DFT results

crystal & space group & case & theory & remark & ionisation energy [eV] \\
\hline
ordered In0.5Ga0.5S0.75Se0.25 & - & freestanding sheet & PBEsol+D3 & doubtful & 6.15 \\
rhombohedral ordered MgSe0.5Te0.5 & R-3m & (11-20) slab, 6.0 Å thick film & DFT-LDA & - & 4.45 \\
tetragonal Sr2CaBN3 & P4/mmm & (110) slab, 10.4 Å thick film & r2SCAN meta-GGA & - & 2.61 \\
monoclinic SnSe5 & C2/m & freestanding sheet, N = 2 layers & HSE12s & - & 6.13 \\
trigonal ordered In0.5Ga0.5P0.5Sb0.5 & P3m1 & (11-20) slab, 6.3 Å thick film & PBEsol+D3(BJ) & - & 4.96 \\
TlAsSe3 & P21 & (100) surface, 19.1 Å film & DFT-LDA & - & 4.93 \\
orthorhombic BaZn2Sb2 & Pnma & (010) slab, 9.0 Å thick film & r2SCAN+D3(BJ) & - & 3.86 \\
monoclinic ordered Hg0.25Zn0.75S0.25Se0.75 & Cm & (010) slab, 6.0 Å thick film & EV93 & - & 5.33 \\
monoclinic IrSiTe & P21/c & (100) slab, 11.5 Å thick film & r2SCAN meta-GGA & - & 5.25 \\
monoclinic Mg2NiBr6 & C2/m & freestanding sheet, 1 monolayer & DFT-LDA & - & 6.83 \\
tetragonal AgBiF4 & I41md & (100) slab, 11.5 Å thick film & HSE06 hybrid DFT & - & 6.96 \\
orthorhombic AgCoF4 & Cmmm & (010) slab, 7.2 Å thick film & HSE06 hybrid DFT & not the ground state & 8.74 \\
monoclinic ordered CdS0.2Te0.8 & Cm & (010) slab, 9.0 Å thick film & r2SCAN meta-GGA & - & 5.67 \\
Na3Ba3PBi2 & P-62m & (10-10) surface, 14.5 Å film & HISS & - & 3.21 \\
tetragonal RaAgPoF & P4/nmm & (100) slab, 7.0 Å thick film & HSE06 hybrid DFT & - & 3.53 \\
monoclinic ordered In0.6Ga0.4P0.2As0.8 & Cm & (010) slab, 6.2 Å thick film & HSE06 hybrid DFT & - & 5.41 \\
trigonal InAlNSb & P3m1 & (11-20) slab, 7.8 Å thick film & TM & - & 4.67 \\
low-temperature orthorhombic NaCN & Pmmn & (001) slab, 4.9 Å thick film & DFT (PBEsol) & - & 7.03 \\
Sc2Te3 & P21/m & (010) surface, 8.1 Å film & DFT-LDA & - & 5.73 \\
monoclinic BaSnNb2O8 & C2/m & (100) slab, 13.5 Å thick film & HSE06 hybrid DFT & - & 6.88 \\
hexagonal SrHgPb & P63mc & (11-20) slab, 5.0 Å thick film & r2SCAN meta-GGA & - & 3.40 \\
tetragonal In2GaAsSb2 & I-4m2 & (100) slab, 4.4 Å thick film & mBEEF & - & 5.06 \\
orthorhombic CsCaBr3 & Cmcm & (100) slab, 6.4 Å thick film & r2SCAN meta-GGA & - & 5.09 \\
MgCdS2 & Cm & (010) surface, 10.2 Å film & revTPSS & - & 6.20 \\
LuSbI6 & C2 & sheet, 2 layers & HSE06+D3 & - & 6.66 \\
YInSe3 & R3m & sheet, 3 layers & HSE06+D3(BJ) & doubtful: the run may have ended in a false, metastable or unconverged electronic or spin state & 4.56 \\
orthorhombic Ba2Se3 & Cmc21 & (010) slab, 8.8 Å thick film & HSE06 hybrid DFT & - & 5.85 \\
CsPSSe2 & Immm & (110) surface, 17.0 Å film & DFT-LDA & - & 4.86 \\
rhombohedral LiSnS2 & R-3m & (10-10) slab, 4.3 Å thick film & r2SCAN+D3(BJ)-ATM & doubtful: a label or description may not fit the structure that was computed & 5.79 \\
rhombohedral MgPb3SnS5 & R3m & (11-20) slab, 8.1 Å thick film & SCAN & doubtful: the cells may differ in a second way, such as a distortion that only some of them made, so their differences needn't come from the stated change & 4.81 \\
tetragonal GaAl2N3 & I-4m2 & (100) slab, 9.4 Å thick film & DFT (PBEsol) & - & 5.75 \\
rhombohedral RbLaSe2 & R-3m & (11-20) slab, 4.4 Å thick film & DFT (PBEsol) & - & 4.76 \\